DFT results

| crystal | symmetry | case | theory | remark | result | measured |
|---|---|---|---|---|---|---|
| Au3 Ba2 Ga3 Sr1 Zn6 | #42 | - | MACE-MPA-0 (machine-learned potential) | - | bulk elastic modulus 48 GPa | - |
| Cu2 La1 Mg1 Si2 | #12 | neutral vacancy on the Mg sublattice (V_Mg), 24-atom supercell | DFT (PBEsol) | doubtful: it relaxed to a cell whose proportions differ from the given one's by over 8% | D(E) averaged from about 0.4 eV below to about 0.4 eV above EF 0.445 states/eV per atom | - |
| T′-La2CuO4 | I4/mmm | - | vdW-DF | - | D(E) averaged from about 0.4 eV below to about 0.4 eV above EF 0.273 states/eV per atom | - |
| TaFe2Sn | Fm-3m | neutral Sn-on-Ta antisite, 32-atom cell, from the pure elements | PET-OMat-S (machine-learned potential) | not the ground state | E_f 1.46 eV | - |
| S2 Sc3 | #166 | (11-20) face, thickness t = 5.3 Å | DFT-LDA | - | D(E) averaged from about 0.2 eV below to about 0.2 eV above EF 1.071 states/eV per atom | - |
| Fe1 K1 O2 | #122 | Co substitutional on Fe (Co_Fe), 1-in-8 replacement | DFT (PBEsol) | - | net spin magnetisation per cell 1 μ_B; largest local spin magnetic moment μ_spin 3.252 μ_B | - |
| Mg4ZrAg5 | P4/mmm | (110) surface, 4.5 Å film | r2SCAN meta-GGA | - | specific surface energy 1.04 J m-2 | - |
| Pb1 S1 | #11 | (010) face, thickness t = 8.0 Å | r2SCAN meta-GGA | - | conduction band minimum below the vacuum level 3.60 eV | Pb1 S1 (Fm-3m): electron affinity 4.6 eV (300 K) |
| Al3 Cu3 Ti2 | #47 | In substitutional on Al (In_Al) (site 2 of 3), 1-in-12 replacement | HSE06 hybrid DFT | - | D(E) averaged from about 0.4 eV below to about 0.4 eV above EF 0.541 states/eV per atom | - |
| Mo1 Ta8 | #139 | neutral H interstitial (H_i), 27-atom simulation cell, with respect to the elemental phases | HSE06 hybrid DFT | doubtful: it includes the strain energy of another functional's geometry | E_f -0.68 eV | - |
| Al2 As1 B2 P3 | #156 | (11-20) face, thickness t = 7.0 Å | HSE06 hybrid DFT | - | conduction band minimum below the vacuum level 3.92 eV | - |
| Hf5 N4 | #87 | (100) face, thickness t = 14.2 Å | r2SCAN meta-GGA | - | average nearest-neighbor distance ⟨dNN⟩ 2.169 angstrom; film thickness t from the outermost nuclear positions 13.43 angstrom; minimum atomic pair distance r_min 2.079 angstrom | - |